First-principles data

Compound  Space group  Method  Density [g/cm³]  Mean distance to the nearest neighbour [Å]  Lattice constant a [Å]  Lattice constant b [Å]  Lattice constant c [Å]  Β of the conventional cell [°]
VPbO3  No. 11  GGA-PBEsol  6.932  1.881  6.199  3.778  6.544  106.9